- Ba10Ge7O3 [P-6m2]: r²SCAN width of the photon-energy interval showing hyperbolic behaviour 0.00 eV, CIELAB chroma 4, L* 64, a* value -3, yellowness (b*) -3, minimum ħω_p over polarizations 0.51 eV
- CsCuScTe3 [Cmcm]: r²SCAN width of the photon-energy interval showing hyperbolic behaviour 0.46 eV, CIELAB chroma 9, L* 58, a* value -7, yellowness (b*) -6, minimum ħω_p over polarizations 0.20 eV
- CrB-type YGe: r²SCAN width of the photon-energy interval showing hyperbolic behaviour 0.46 eV, CIELAB chroma 5, L* 70, a* value -2, yellowness (b*) -4, minimum ħω_p over polarizations 1.99 eV
- DyNi4In [F-43m]: r²SCAN width of the photon-energy interval showing hyperbolic behaviour 0.00 eV, CIELAB chroma 5, L* 76, a* value 3, yellowness (b*) 4, minimum ħω_p over polarizations 3.26 eV